DFT results

* Hf4Cu4Ge2Si2Bi3Sb (Fmm2): r2SCAN cell volume per atom 19.1 Å³/atom